Computed values

With r2SCAN+U, we obtain for MnCrO3 (P-1) an effective hole mass 6° away from the [1$\bar{1}$1] direction of 1.8 m_0, an effective hole mass 4° away from the [11$\bar{1}$] direction of 5.0 m_0 and an effective hole mass 16° away from the [1$\bar{1}$$\bar{1}$] direction of 38 m_0.